First-principles data

crystal	space group	case	method	result
hexagonal RbLiMoO₄	P6₃, no. 173	-	TPSS	computed minimum direct energy gap 4.558 eV
monoclinic Si₂H₇NS	Cc, no. 9	+0.75% isotropic strain within the (001) plane	DD-r2SCANH	computed minimum direct energy gap 5.257 eV
cubic Mg₂SnS₄	Fd-3m, no. 227	-	MACE-MPA-0 (machine-learned potential)	Voigt–Reuss–Hill shear modulus 28.09 GPa; modulus of elasticity (Hill average) 73.44 GPa; elastic modulus C11 89.61 GPa; elastic modulus C12 50.49 GPa; elastic modulus C44 35.79 GPa; polycrystalline Poisson's ratio ν (Hill average) 0.307
cubic Li₂PtH₆	Fm-3m, no. 225	-2% [110] uniaxial strain	HSE	mass density 4.891 g/cm3; nearest-neighbor distance averaged over all atoms 1.780 Å; min. H–1NN distance 1.628 Å; longest center-to-vertex distance in the H coordination polyhedron 1.629 Å; strain averaged over the two transverse directions 0.373 %